Computed values

## Ca5Ni9Si4 [R-3m]
r2SCAN results
formation enthalpy: -0.46 eV/atom

## NaLaCu$_2$P$_2$ (sodium lanthanum copper phosphide) [P$\bar{3}$m1, No. 164]
r2SCAN results
formation enthalpy: -0.83 eV/atom

## Ni$_3$Si(BO$_3$)$_2$(CO$_3$)$_2$ [R$\bar{3}$, No. 148]
r2SCAN results
formation enthalpy: -1.89 eV/atom

## CsLiHg$_2$Br$_6$ (cesium lithium mercury bromide) [I4/mcm, No. 140]
r2SCAN+rVV10 results
formation enthalpy: -1.04 eV/atom

## La$_2$V$_2$O$_3$S$_2$ [I4/mmm, No. 139]
r2SCAN results
formation enthalpy: -2.70 eV/atom

## Li$_4$Ga$_3$H$_{12}$(BH$_4$) [P2, No. 3]
r2SCAN results
formation enthalpy: -0.19 eV/atom

## V$_2$Ru intermetallic [I4/mmm, No. 139]
r2SCAN results
formation enthalpy: -0.38 eV/atom

## FeNb$_2$S$_4$ (iron niobium sulfide) [Pc, No. 7]
r2SCAN+rVV10 results
formation enthalpy: -1.13 eV/atom